{"compound": "B20 MnSi", "space_group": "P213", "system": "(001) surface, 8.9 Å film", "method": "PBEsol", "magnetic moment [μB per atom]": 0.76}